{"formula": "tetragonal Sc₂AgGa", "sg": "P4/mmm, tetragonal", "xc": "r2SCAN", "remark": "doubtful", "mean carrier speed at the Fermi energy [10⁵ m/s]": 3.477}
{"formula": "Ti2NbMg", "sg": "P4/mmm", "xc": "SOGGA11", "calculated bandgap energy [eV]": 0.00}
{"formula": "tetragonal Co₂Ni₄In₂BC", "sg": "I4/mmm, tetragonal", "xc": "SOGGA11", "density of states N(E) averaged over approximately EF ± 0.2 eV [states/eV per atom]": 0.731, "spin polarisation of the electronic states near the Fermi level [%]": -3.61, "highest spin magnetic moment among all atomic sites [μB]": 0.538}
{"formula": "tetragonal Y₂AuZn", "sg": "P4/mmm, tetragonal", "xc": "HSE06", "mean atomic volume [Å3/atom]": 23.1}